| Compound | Case | Functional | Remark | Result |
|---|---|---|---|---|
| SiHN(CH3)2 surface species on a NiSi2(111) slab with silicon termination | - | RPBE//rev-vdW-DF2 | the same calculation in rev-vdW-DF2 missed its lab check | formation energy (against CH4(g), NH3(g), SiH4(g) and H2(g)) 2.13 eV |
| CH2C/Mo(111) | - | rev-vdW-DF2 | this method missed its lab check | formation energy (against CH4(g) and H2(g)) 1.37 eV |
| CCHCCHC/Ni(111) | - | r2SCAN+rVV10//rev-vdW-DF2 | the same calculation in rev-vdW-DF2 missed its lab check | formation energy (against CH4(g) and H2(g)) 7.12 eV |
| OH on Si-terminated CoSi2(111) with 10.8 O atoms per nm² preadsorbed | 1.12 nm² surface supercell | r2SCAN+rVV10//rev-vdW-DF2 | the same calculation in rev-vdW-DF2 missed its lab check on clean surfaces; the surface itself rearranges; the layer rearranges into a lower form than its reference; an adsorbed state may be short-lived; the layer has a lower arrangement that the search missed; may include a further rebuilding of the surface | formation energy (against H2O(g) and H2(g)) -2.02 eV; change in adsorption energy from the clean surface (positive if weaker) -1.19 eV |